Calculated properties

With HSE03, we obtain for Sc$_{2}$Te [P4/nmm] (remark: doubtful: it relaxed to a cell whose proportions differ from the given one's by over 8%) a C33 of 14.82 GPa, a C44 of 23.71 GPa, a VRH Poisson's ratio of 0.159, an isotropic aggregate V$_{P}$ of 3.692 km s⁻¹, an aggregate shear-wave velocity V$_{S}$ of 2.351 km s⁻¹ and a Debye temperature from elastic wave velocities of 257.8 K.